{"formula": "LaCoC", "sg": "P42/mmc", "case": "C_i^{0}, 24 atoms per supercell", "xc": "HSE06", "density of states within about 0.4 eV of the Fermi energy [states/eV per atom]": 0.340}
{"formula": "MgRu2B2", "sg": "P4/mbm", "case": "Co_Ru, on 1 of 12 sublattice sites", "xc": "HSE06", "density of states within about 0.4 eV of the Fermi energy [states/eV per atom]": 0.202}